bare NiSi(010), in the setting Pnma, whose b is the shortest axis, surface Ni atom (bonded to 4 Si, and to C of the adsorbate; 0.2 Å above the adsorbate-free surface's top heavy atom) beside intact adsorbed Cr(CO)6, coverage 0.89 per nm² | r2SCAN ΔSCF on r2SCAN+rVV10 geometries (remark: its lab check passed, but had no case like this; the thin slab distorts; the surface is metastable, as it has a lower form; at best metastable, as a reacted form is lower) | Ni 2p3/2 relative binding energy (substrate line set to zero) -0.75 eV | initial-state part of BE(Ni 2p3/2) − BE(substrate Ni 2p3/2) -0.65 eV | final-state contribution to the Ni 2p3/2 core-level shift relative to the substrate peak -0.10 eV